crystal, space group, functional, result
Heusler InAg2Sc, -, r²SCAN, ωp 4.7 eV; root mean square electron velocity on the Fermi surface 0.63 ×10⁶ m/s; D(EF) including both spins 0.41 per eV per atom; electron–phonon mass-enhancement parameter λ 0.34; transport e-ph coupling strength (λtr) 0.39; phonon energy at which the cumulative transport electron-phonon coupling reaches half its total 7.9 meV
Pd2ThGe2, "I4/mmm, #139", r²SCAN, ωp 5.0 eV; root mean square electron velocity on the Fermi surface 0.66 ×10⁶ m/s; D(EF) including both spins 0.42 per eV per atom; electron–phonon mass-enhancement parameter λ 0.49; transport e-ph coupling strength (λtr) 0.50; phonon energy at which the cumulative transport electron-phonon coupling reaches half its total 8.9 meV
ZnRh2Ta, "I4/mmm, #139", PBEsol + SOC, "ħω_p,a 2.7 eV; ωp (E ∥ c) 7.6 eV"
NiAs-type PtSb, -, PBEsol + SOC, ωp 6.1 eV; root mean square electron velocity on the Fermi surface 0.78 ×10⁶ m/s; D(EF) including both spins 0.47 per eV per atom; electron–phonon mass-enhancement parameter λ 0.62; transport e-ph coupling strength (λtr) 0.64; phonon energy at which the cumulative transport electron-phonon coupling reaches half its total 7.1 meV